low-density amorphous InGaZnO₄ (5.53 g/cm³) containing one interstitial H₂ molecule, E_F at the CBM, relative to H₂ gas by HISS (remark: a learned potential made the glass; not checked against measurements) -> formation energy SD across sites bordering voids (H₂ undissociated, charge state 0) 0.05 eV